Calculations on Bi2InO3I3 in Pmmn with HSE06 hybrid DFT yield a theoretical minimum direct band gap of 2.29 eV. With r2SCAN+rVV10, we obtain for AgBaSb in P63/mmc a shear modulus of 30 GPa and a modulus of elasticity of 74 GPa. With HSE06 hybrid DFT, we obtain for BiCsF6Pb in P3m1 a theoretical energy gap of 5.22 eV. With r2SCAN meta-GGA, we obtain for manganese tetraboride (MnB4) in Pnnm an E_f of -0.24 eV/atom. With DFT (PBE), we obtain for Er3Ge3Pt2 in Cmcm (spin-restricted) a mass density of 11.41 g/cm^3 and a Fermi-level density of states of 0.27 per eV per atom. Calculations on Al4GdLu in F-43m with r2SCAN meta-GGA yield a largest local moment of 7.34 μ_B, a net magnetization of 0.77 T, an absolute DOS spin polarization at EF of 23 % and an energy change from FM to the most stable non-FM ordering of 41 meV per magnetic atom. Calculations on LaNa2SbSe4 in P2/m with r2SCAN+rVV10 yield an E_f of -1.36 eV/atom. Calculations on Sc2CoIn in P4/mmm with r2SCAN meta-GGA yield a V/N of 19.1 Å^3/atom.